DFT results

Crystal & Space group & System & Method & Result & measured \\
\hline
tetragonal YPdBi$_{2}$(101) & P4/nmm & t$_{film}$ = 8.2 Å & r2SCAN meta-GGA & ⟨d$_{NN}$⟩ 2.875 Å; slab thickness between the outermost nuclei 8.074 Å; closest atom–atom distance 2.708 Å & - \\
zinc blende boron nitride & - & - & HSE06 hybrid DFT & calculated largest gap near E$_{F}$ 5.803 eV; calculated energy of the lowest unoccupied state relative to the highest occupied state 5.803 eV & band gap 6.5 eV (cubic, 300 K) \\
hexagonal Be$_{2}$Hf & P6/mmm & Ga atom occupying a Be lattice site ($\mathrm{Ga_{Be}}$), 1 out of 24 & r2SCAN meta-GGA & D(E) averaged from about 0.4 eV below to about 0.4 eV above E$_{F}$ 0.492 states/eV per atom & - \\
La2Co3Ir3Rh4 & Imm2 & - & MACE-MPA-0 (machine-learned potential) & formation energy -0.25 eV atom⁻¹ & - \\